* m-HfO2, nearest-neighbor Zr(Hf)–V(O) pair, charge -2, on the O site with 4 Hf at 2.14 to 2.25 Å: r2SCAN (remark: such values missed their lab check; the ground state's spin is unsure) O 1s EB(defective) − EB(pristine) in the initial-state picture for an atom 2.1 Å from the defect centre -0.35 eV, initial-state O 1s core-level binding-energy shift relative to the perfect crystal (single atom 2.3 Å from the defect center, lower value of the 2 inequivalent sites at that distance) -0.48 eV, initial-state O 1s core-level binding energy shift relative to the pristine crystal for an atom 2.3 Å from the defect center (higher value of 2 inequivalent site types at that distance) -0.38 eV, O 1s EB(defective) − EB(pristine) in the initial-state picture for an atom 2.6 Å from the defect centre -0.65 eV, O 1s EB(defective) − EB(pristine) in the initial-state picture for an atom 2.9 Å from the defect centre -0.55 eV, initial-state O 1s core-level binding-energy shift relative to the perfect crystal (single atom 3.1 Å from the defect center, lower value of the 2 inequivalent sites at that distance) -0.60 eV